{"compound": "Na4Sc3UTe8", "space_group": "R-3m, #166", "method": "r²SCAN+rVV10", "absolute local spin moment on U including SOC [μ_B]": 2.55}
{"compound": "RuIr6Ga", "space_group": "P4/mmm, #123", "method": "r²SCAN", "bulk elastic modulus [GPa]": 332}
{"compound": "La4AgZn", "space_group": "P4/mmm, #123", "method": "r²SCAN", "average volume of lanthanum atoms by Bader partitioning [Å^3]": 31.1, "average volume of silver atoms by Bader partitioning [Å^3]": 32.0, "average volume of zinc atoms by Bader partitioning [Å^3]": 29.1}
{"compound": "Y4GaTeSe2", "space_group": "P2/m, #10", "method": "r²SCAN+rVV10", "average QTAIM charge of Y [e]": 1.68, "average QTAIM charge of Ga [e]": -2.10, "average QTAIM charge of Te [e]": -1.50, "average QTAIM charge of Se [e]": -1.56}